According to the relaxation of a second structure type (r2SCAN+rVV10), lithium bromide (P63/mmc) has a calculated Kohn–Sham gap of the rocksalt phase of 5.92 eV.